c-Si, substitutional technetium, charge 0, spin 1/2, about D2d symmetry, nucleus: Si with 4 Si at 2.36 Å, 5.93 Å from the atom with the most spin, mean of 4 alike by DD-PBE0 on HSE06 geometries (remark: the isotropic part lacks core polarization) -> isotropic ²⁹Si hyperfine coupling a -1.57 MHz, axial ²⁹Si hyperfine coupling b (A∥ = a + 2b) -0.55 MHz